Computed values

According to DFT-LDA, ordered GaP$_{0.25}$As$_{0.25}$Sb$_{0.5}$ in No. 25 has a V/N of 24.2 A^3/atom. According to r2SCAN meta-GGA, AlCoMn$_2$ in No. 216 (-1% uniaxial strain parallel to [001]) has a V/N of 12.9 A^3/atom. According to r2SCAN meta-GGA, ordered CuGaSe$_{1.5}$S$_{0.5}$ in No. 5 (under 3 GPa pressure) has a V/N of 20.2 A^3/atom. According to HISS, ordered Al$_{1.5}$Ga$_{0.5}$NP in No. 35 has a V/N of 14.7 A^3/atom.